We ran r2SCAN on WNi$_{3}$Pt$_{3}$Cu$_{5}$ [Cm] and found that its volume is 13 Å³/atom.
We ran rMS-RPBEl on ordered BaSb$_{0.5}$As$_{0.5}$ [Cm] (remark: doubtful: it includes the strain energy of another functional's geometry) and found that its energy of mixing from BaSb and BaAs in the C2/m structure is 21.23 meV/atom.
We ran v2-sregTM on Ni substituting for Fe (site 2 of 2) in Fe$_{2}$CoPt$_{3}$ [P4/mmm] (with 12.5% nickel) and found that its density of states within about 0.4 eV of the Fermi level is 0.785 states/eV per atom, its spin polarisation near the Fermi level is -50.05 %, its net spin moment of the cell is 34.07 μB and its largest spin moment on one atom is 3.203 μB.
We ran LDA on a (101) slab of Ir$_{4}$Rh$_{3}$ [I4/mmm] (film 8.0 angstroms in thickness) and found that its density of states within about 0.2 eV of the Fermi level is 1.420 states/eV per atom.
When a (110) slab of RhCo (~9 Å slab cut parallel to {100} of the cubic parent structure, with Al occupying the outermost Co sites) is calculated with PBEsol, the net magnetic moment is 0.5 μB/atom.
We ran r2SCAN on a (11$\bar{2}$0) slab of BaPt [P6$_{3}$/mmc] (film 7.5 angstroms in thickness) and found that its work function is 2.6 eV.
We ran PBEsol on Zn$_{3}$CdSi$_{4}$As$_{8}$ [C2] and found that its formation energy is -0.1 eV/atom.
When BaHfP2 [R-3m] is calculated with HSEsol, the density of states within about 0.4 eV of the Fermi level is 0.110 states/eV per atom.
When Ga substituting for Sn in Y$_{4}$CSn$_{2}$ [I4/mmm] (site fraction 1/10) is calculated with r2SCAN, the lattice constant a is 4.786 Å, the lattice constant c is 15.87 Å, the mean distance from the doped site to its 9 nearest neighbours is 3.254 Å and the change in volume per atom is -0.578 %.
We ran HSE06 on InAl$_{4}$AsSb$_{4}$ [R3m] and found that its calculated smallest direct gap is 0.539 eV.
We ran PBEsol+DMFT on a (0001) slab of Fe (~8 Å thick, outermost Fe replaced by Ni) and found that its largest lasting moment of a d shell in the paramagnet is 1.623 μB and its largest instantaneous moment of a d shell is 2.282 μB.
When Pt substituting for Ru in TaRuRh$_{2}$ [P4/mmm] (site fraction 1/8) is calculated with r2SCAN+SOC, the density of states within about 0.4 eV of the Fermi level is 0.683 states/eV per atom.
When a neutral Sn vacancy in ZrSnTe$_{4}$ [Imma] (relative to the pure elements, supercell of 24 atoms) is calculated with HSE06 (remark: doubtful: it includes the strain energy of another functional's geometry), the formation energy is 2.0 eV.
We ran r2SCAN on Ba$_{2}$Pt$_{8}$As [Cm] and found that its lattice constant a is 5.596 Å, its lattice constant b is 18.28 Å and its lattice constant c is 4.264 Å.
We ran MVS on Ti$_{3}$Bi [C2] and found that its density of states within about 0.4 eV of the Fermi level is 0.907 states/eV per atom.
When a (001) slab of MgNi$_{4}$As$_{2}$ [P4$_{2}$/mnm] (film 5.5 angstroms in thickness) is calculated with r2SCAN, the density of states within about 0.2 eV of the Fermi level is 0.831 states/eV per atom.
We ran PBEsol on Zn substituting for Ag in Hf$_{3}$Mn$_{2}$Ag [P4/mmm] (site fraction 1/4) and found that its density of states within about 0.4 eV of the Fermi level is 0.904 states/eV per atom.
We ran PBEsol on the (010) surface of Fe5Si [Cmmm] (17.7 Å film) and found that its mean distance to the nearest neighbour is 2.384 Å, its distance between the film's outermost nuclei is 15.71 Å and its shortest distance between two atoms is 2.370 Å.
When TaRe$_{3}$S$_{4}$Te$_{4}$ [R3m] is calculated with PBEsol, the density of states within about 0.4 eV of the Fermi level is 0.415 states/eV per atom.
When Cl substituting for O (site 2 of 4) in Ba$_{3}$ZrTa$_{2}$O$_{9}$ [P4/mmm] (site fraction 1/18) is calculated with PBEsol, the substitution energy is 4.6 eV.
When Co substituting for Ni in B20 NiSi [P213] (6.25% Co) is calculated with LDA, the density of states within about 0.4 eV of the Fermi level is 0.350 states/eV per atom.
When Ca$_{2}$MgAu [P4/mmm] is calculated with PET-OMAD-S (machine-learned potential), the bulk modulus is 35 GPa.
We ran PBEsol on ordered Sc$_{0.875}$Al$_{0.125}$N [Pmmm] and found that its calculated gap between filled and empty levels is 0.000 eV.
We ran HSE06+D3(BJ) on a 2D sheet of InSbTe$_{3}$ [Pnma] (4L) and found that its ionization energy is 5.2 eV.
When Fe substituting for Co (site 1 of 4) in Co$_{4}$Si$_{5}$ [P2$_{1}$/m] (site fraction 1/16) is calculated with r2SCAN, the lattice constant a is 5.556 Å, the lattice constant b is 3.358 Å, the lattice constant c is 11.65 Å, the mean distance from the doped site to its 6 nearest neighbours is 2.273 Å and the change in volume per atom is 0.128 %.
When the (110) surface of HfZrCSi [P4/mmm] (12.5 Å film) is calculated with r2SCAN+SOC, the work function is 4.6 eV.
When a (110) slab of chalcopyrite BeGeN$_{2}$ (film 8.9 angstroms in thickness) is calculated with HSE06, the surface energy is 2.3 J/m2.
We ran WC on a neutral Zn vacancy in CuZnF$_{5}$ [C2/c] (relative to the pure elements, supercell of 28 atoms) (remark: not the ground state; doubtful: it includes the strain energy of another functional's geometry) and found that its formation energy is 7.4 eV.
When a neutral In interstitial in BaInCrF6 [P3m1] (54-atom cell) is calculated with DD-r2SCANH, the calculated widest gap near the Fermi level is 3.925 eV, the calculated gap between filled and empty levels is 3.925 eV, the net spin moment of the cell is 19 μB and the largest spin moment on one atom is 3.680 μB.
We ran PET-OMat-S (machine-learned potential) on Hf substituting for Al in NiAs-type AlAs (site fraction 1/18) and found that its substitution energy is -1.4 eV.
When a (100) slab of Cs$_{2}$AgBiCl$_{6}$ [I4/m] (film 3.8 angstroms in thickness) is calculated with r2SCAN (remark: doubtful: it includes the strain energy of another functional's geometry), the surface energy is 0.3 J/m2.
We ran r2SCAN on La$_{3}$Pd$_{2}$Ge$_{2}$ [Immm] and found that its lattice constant a is 4.316 Å, its lattice constant b is 4.490 Å, its lattice constant c is 18.42 Å, its density is 7.208 g/cm³, its mean distance to the nearest neighbour is 2.807 Å and its mean distance from Pd to its 5 nearest neighbours is 2.745 Å.